First-principles data

MgRuAs in P-62m, (10-10) surface, 17.3 Å film; HSE12; E_vac − E_F 4.0 eV
Zr6CN2 in #162, (10-10) surface plane, 9.8 Å film; GGA-PBEsol; E_vac − E_F 3.1 eV
α-cristobalite GeO2, (001) surface plane, 9.0 Å film; GGA-PBEsol; surface energy 1.5 J m⁻²
YIr4Ge6 in #121, (100) surface plane, 9.9 Å film; HISS; E_vac − E_F 4.7 eV